First-principles data

CoPd [R-3m] by r2SCAN -> total magnetic moment per atom 1.1 μ_B/atom; vs experiment: CoPd (phase not stated): saturation moment per atom 1.16 μB